DFT results

r²SCAN+U run on SrLa3Co2Ti2O12 [C222] finished: modulus of the cobalt nuclear quadrupole coupling e²Qq/h = 115 MHz, highest Co NQR frequency = 22.4 MHz, electric field gradient V_zz at Ti = -0.68 ×10²¹ V/m², η_Q(Ti) = 0.19, modulus of the titanium nuclear quadrupole coupling e²Qq/h = 4.09 MHz, highest Ti NQR frequency = 0.873 MHz
r²SCAN+rVV10 run on P6Pa2PuSr3 [No. 12] finished: V/N = 25.7 Å³/atom
r²SCAN+rVV10 run on BaSb2Sn2 [No. 166] finished: σ_abs/V for a small spherical nanoparticle in water at λ = 400–700 nm = 7.1 μm²/μm³, σ_abs/V for a small spherical nanoparticle in water at λ = 700–1350 nm = 2.1 μm²/μm³
r²SCAN+rVV10 shifted to the HSE06 gap run on Rb3Sc3PaTe8 [R-3m] finished: theoretical absorption edge offset above E_g = 0.22 eV, direct-transition absorption onset at α = 10 × 10⁴ cm⁻¹ = 3.05 eV, α_dir(589 nm) = 0.55 per μm, photovoltaic efficiency limit of a 0.5 μm film from direct optical transitions = 14.3 %
r2SCAN run on Au6BaCa5 [No. 10] finished: mean atoms-in-molecules (AIM) charge on Ba = 1.16 e, mean atoms-in-molecules (AIM) charge on Ca = 1.39 e, mean atoms-in-molecules (AIM) charge on Au = -1.36 e
r2SCAN run on F7PtSc [No. 14] finished: valence-band separation E_v1 − E_v2 = 0.00 eV
r²SCAN+rVV10 run on I8La2Sn [No. 12] finished: in-plane electron effective mass = 1.9 mₑ, density-of-states mass of conduction electrons = 1.7 mₑ, effective density of states at the conduction band edge at 300 K = 5.6e+19 cm^-3, splitting between the lowest and second-lowest conduction bands = 0.03 eV, effective hole mass = 1.6 mₑ, in-plane hole mass = 1.1 mₑ
r²SCAN shifted to the HSE06 gap run on CuO12Pu3Tl2 [No. 12] finished: refractive index (589 nm, nearly ⊥ ab plane) = 2.48, refractive index at 589 nm for light polarized along b = 2.53, refractive index at 589 nm in a direction 10° from the a axis = 2.77
r2SCAN run on NaLiUS3 [P21/m] finished: density-of-states mass of conduction electrons = 7.1 mₑ, effective density of states at the conduction band edge at 300 K = 4.8e+20 cm^-3, energy offset of the next same-spin conduction band = 0.00 eV, effective hole mass = 3.8 mₑ, hole DOS effective mass = 5.7 mₑ, effective density of states in the valence band at 300 K = 3.4e+20 cm^-3
r2SCAN run on La4PdRu [No. 15] finished: La 5d orbital occupancy per atom = 2.1, La 5d-band center vs. E_F (occupied states) = -1.68 eV, La 4f orbital occupancy per atom = 0.2, La 4f-band center vs. E_F (occupied states) = -1.95 eV, Ru 4d orbital occupancy per atom = 7.4, Ru 4d-band center vs. E_F (occupied states) = -2.40 eV
r²SCAN+rVV10 run on Pb5SnCl12 [C2/m] finished: Pb 6s orbital occupancy per atom = 2.0, centre of gravity of the occupied Pb 6s states with respect to the top of the valence band = -6.54 eV, Pb 6p orbital occupancy per atom = 1.2, Sn 5s orbital occupancy per atom = 2.0, centre of gravity of the occupied Sn 5s states with respect to the top of the valence band = -4.34 eV, Sn 5p orbital occupancy per atom = 1.3
r²SCAN+U+rVV10 run on Br8Fe2LiRb [No. 12] finished: m_h* along b = 1.2 mₑ, hole effective mass along [100] = 7.4 mₑ
r2SCAN run on WCr2B4 [Immm] finished: σ_abs/V for a small spherical nanoparticle in water at λ = 400–700 nm = 15 μm²/μm³, σ_abs/V for a small spherical nanoparticle in water at λ = 700–1350 nm = 3.7 μm²/μm³
r²SCAN+rVV10 run on FMnRaSb [No. 129] finished: m_e* (∥ ab) = 1.7 mₑ, electron effective mass along the c axis = 3.4 mₑ
r2SCAN run on Ni3PdSe6Tl2 [No. 164] finished: theoretical E_g^dir = 0.39 eV, theoretical band gap with SOC = 0.06 eV
r2SCAN run on Ir2Nb3Ti3 [No. 155] finished: intensity reflection coefficient at 450 nm = 63 %, intensity reflection coefficient at 550 nm = 65 %, intensity reflection coefficient at 633 nm = 65 %, intensity reflection coefficient at 650 nm = 66 %